Computed values

Q: What does HSE give for BiLaSrBaO₆ [P1̄, #2]?
A: The theoretical band gap is 3.68 eV.

Q: What does r²SCAN give for the (201) surface plane of MgKBO₃ [P2₁3, #198]?
A: The surface energy is 0.84 J/m².

Task: estimate the r²SCAN result for the (131) surface plane of UBa₂As₃ [C2/m, #12].
Answer: surface energy 0.50 J/m²

Q: What does r²SCAN with independent particles and HSE06's gap, where absorption reaches 1 per μm give for CuLaOTe [P4/nmm, #129]?
A: The photon energy at which absorption reaches 1 per μm is 2.38 eV.

Task: estimate the r²SCAN, harmonic result for MoWB₂ [Amm2, #38].
Answer: lowest optical phonon at Γ (negative if imaginary) by r2SCAN 184 cm⁻¹, highest phonon at Γ without the LO shift by r2SCAN 685 cm⁻¹, lowest phonon among the waves that double the cell (negative if imaginary) by r2SCAN 124 cm⁻¹, most imaginary phonon (negative, or 0 if there is none) by r2SCAN 0 cm⁻¹, top of the phonon spectrum by r2SCAN 720 cm⁻¹ and mean phonon frequency by r2SCAN 378 cm⁻¹

Task: estimate the r²SCAN+DMFT at 600 K with a fixed double counting result for Ni₂Mg₃Ge [Fd3̄m, #227] (remark: with mostly assumed scattering).
Answer: paramagnet's power factor at 600 K by DMFT 0.1 μW/(cm K²) and paramagnet's electronic thermal conductivity at 600 K by DMFT 35.7 W/(m K)

Q: What does r²SCAN+rVV10 give for AuInSe2 [R-3m]?
A: The theoretical band gap is 0.32 eV.

Task: estimate the r²SCAN result for tetrarooseveltite (BiAsO₄).
Answer: density 7.60 g/cm³, energy above competing phases -136 meV/atom and cohesive energy 4.14 eV/atom
Experimentally, BiAsO4 (I41/a) has a density of 7.64 g/cm³ (tetrarooseveltite, scheelite type, from X-ray cell).

Q: What does r²SCAN give for Al₈SbAs₇ [F4̄3m, #216]?
A: The lattice thermal conductivity along a at 300 K by the Boltzmann equation in r2SCAN is 57.05 W/(m K), the lattice thermal conductivity along b at 300 K by the Boltzmann equation in r2SCAN is 57.05 W/(m K), the lattice thermal conductivity along c at 300 K by the Boltzmann equation in r2SCAN is 57.05 W/(m K), the free path beyond which half of the heat is carried at 300 K by the Boltzmann equation in r2SCAN is 413.9 nm, the mean lattice thermal conductivity with one isotope of each element at 300 K by the Boltzmann equation in r2SCAN is 57.69 W/(m K) and the share of the heat-carrying phonons' scattering that is by four-phonon collisions at 300 K by the Boltzmann equation in r2SCAN is 13.2 %.

Task: estimate the r²SCAN+rVV10 result for the (001) surface plane of Er₄O₄S₃ [Amm2, #38].
Answer: surface energy 1.27 J/m²

Q: What does derived from Berry phases for the Born charges (r²SCAN+U) give for W₃InMn₂Se₈ [Cm, #8]?
A: The mean Born charge of In is 3.41 e.

Q: What does HSEsol give for CuAuS [Cmme]?
A: The net moment is 0.00 μB per atom.

Q: What does HSE give for Sn(SeO3)2 [P21/c] (temperature: 300, grain: 50)?
A: The lattice thermal conductivity along c at 300 K by the Boltzmann equation in HSE06 is 4.50 W/(m K) and the share of the lattice thermal conductivity in HSE06 at 300 K that is left in grains of 50 nm is 60.2 %.

Q: What does r²SCAN give for Ga [C2/c, #15] (remark: relaxed again into space group Cmcm)?
A: The phonon-limited resistivity at 300 K along the best direction in r2SCAN, with any correction for spin-orbit coupling is 7.90 μΩ cm.

Q: What does r²SCAN+rVV10 give for Ba12Ga3O4 [Im-3]?
A: The net moment is 0.00 μB per atom.

Q: What does PBEsol, from the optical spectrum give for Cs₆SiS₄ [P6₃mc, #186] (wavelength: 633, thickness: 10)?
A: The plasma energy of the free electrons is 1.16 eV.

Task: estimate the HSE06, of the electrons alone, at long wavelengths result for Mo₃Bi₂O₁₂ [P2₁/c, #14].
Answer: birefringence 0.132 and refractive index 2.097

Q: What does r²SCAN give for the (10-10) surface of Zr5Si3N [P63/mcm]?
A: The work function is 4.30 eV.

Q: What does r²SCAN give for Cs4Rb2O [P21/m]?
A: The least plasma energy over polarisations is 1.24 eV, the ratio of the second-greatest to the greatest of the three principal plasma energies is 0.82, the share of sunlight that a flat surface absorbs is 49 %, the transmittance of daylight through a film 10 nm thick is 93 %, the plasmonic quality −ε1/ε2 at 633 nm is 0.63 and the reflectance at 633 nm is 36 %.

Task: estimate the r²SCAN result for soluble anhydrite (CaSO₄) [P6₂22, #180].
Answer: lattice thermal conductivity along a at 300 K by the Boltzmann equation in r2SCAN 2.34 W/(m K), lattice thermal conductivity along b at 300 K by the Boltzmann equation in r2SCAN 2.34 W/(m K), lattice thermal conductivity along c at 300 K by the Boltzmann equation in r2SCAN 3.54 W/(m K), free path beyond which half of the heat is carried at 300 K by the Boltzmann equation in r2SCAN 14.2 nm, mean lattice thermal conductivity with one isotope of each element at 300 K by the Boltzmann equation in r2SCAN 2.75 W/(m K) and share of the heat-carrying phonons' scattering that is by four-phonon collisions at 300 K by the Boltzmann equation in r2SCAN 16.1 %
As measured, CaSO4 (CaSO4 II (anhydrite), Cmcm) has a thermal conductivity of 4.757 W/(m K). As measured, CaSO4 (anhydrite, Cmcm) has a thermal conductivity of 4.8 W/(m K) (approximate value for rock-forming mineral).

Task: estimate the r²SCAN+DMFT at 600 K with a fixed double counting, paramagnetic, with an assumed rate for phonons result for Fe₅B₂ [C2/c, #15] (double counting: fixed, bands: r2scan, kelvin: 600).
Answer: resistivity at 600 K by DMFT 95 μΩ cm

Task: estimate the r²SCAN result for the (100) surface of SrMo3O10 [P21/c].
Answer: surface energy 0.19 J/m²

Task: estimate the r²SCAN result for Ga₃CoY₄ [Pmm2, #25].
Answer: largest atomic moment 1.60 μB, magnetisation 0.06 T, size of the spin polarisation at Fermi level 10 % and lead of parallel spins over the best other order 5 meV per magnetic atom

Q: What does r²SCAN give for Rh₇Ge [Cmmm, #65]?
A: The bulk modulus is 263 GPa.

Q: What does r²SCAN give for Ba2MnTe3 [Pnma]?
A: The depth of absorption at 30.4 nm by TDDFT is 65.7 nm, the depth of absorption at 58.4 nm by TDDFT is 13.0 nm, the reflectance at 30.4 nm by TDDFT is 0.15 % and the reflectance at 58.4 nm by TDDFT is 5.2 %.

Task: estimate the r²SCAN result for Sr5Al6 [C2/m].
Answer: volume 32.5 Å³ per atom

Task: estimate the PBE0 result for ZrHf₂GeO₈ [I4̄2m, #121].
Answer: volume 10.8 Å³ per atom

Task: estimate the r²SCAN result for RuTcZr₂ [Fm3̄m, #225].
Answer: shear modulus 87 GPa and Young's modulus 227 GPa

Task: estimate the r²SCAN+rVV10 result for TlNb12Te16 [Cm].
Answer: bulk modulus 69 GPa

Task: estimate the r²SCAN result for In₃Se₄ [R3̄m, #166].
Answer: bulk modulus 29 GPa

Q: What does r²SCAN give for Ti3O [R-3c] (no spin)?
A: The shear modulus is 66.4 GPa and the Young's modulus is 176 GPa.

Task: estimate the r²SCAN result for the (112̄6) surface plane of Al₆Ti₇ [R3̄m, #166].
Answer: surface energy 1.80 J/m²